Ni11AgZnSb3 (P4mm, no. 99); DFT (r2SCAN); density of states within about 0.4 eV of the Fermi level: 0.748 states/eV per atom
WPt2Si3 (Pmc21); revTPSS; density of states within about 0.4 eV of the Fermi level: 0.213 states/eV per atom